Computed values

ZnAu2Ta (space group No. 123)
functional: r²SCAN
absorptive part of the interband relative permittivity at 0.5 eV: 40
absorptive part of the interband relative permittivity at 0.75 eV: 27
absorptive part of the interband relative permittivity at 1 eV: 29
absorptive part of the interband relative permittivity at 1.25 eV: 19
absorptive part of the interband relative permittivity at 1.5 eV: 12
absorptive part of the interband relative permittivity at 2 eV: 8.5

Au3Sc2Y (space group No. 123)
functional: r²SCAN
average volume per atom: 20.5 Å3/atom

ScYSb (space group No. 129)
functional: r²SCAN
average Bader volume per Y atom: 18.7 Å3
average Bader volume per Sc atom: 15.8 Å3
average Bader volume per Sb atom: 41.1 Å3

C14H6CrO6S (space group No. 2)
functional: r²SCAN+rVV10
average electron effective mass: 9.80 m0

Zn3TaTi4 (space group No. 123)
functional: r²SCAN
nearest-neighbour bond length d(Ti–Zn): 2.73 angstrom
nearest-neighbour bond length d(Ti–Ta): 2.80 angstrom

Rb4YNp3O12 (space group Im-3m)
functional: r²SCAN
spontaneous magnetization: 0.073 T

NbCs2I4Cl2 (space group No. 139)
functional: r²SCAN+rVV10
average electron effective mass: 2.40 m0

double perovskite InNaCs2F6
functional: r²SCAN
mean atoms-in-molecules (AIM) charge on Cs: 0.92 e
mean atoms-in-molecules (AIM) charge on Na: 0.91 e
mean atoms-in-molecules (AIM) charge on In: 2.16 e
mean atoms-in-molecules (AIM) charge on F: -0.82 e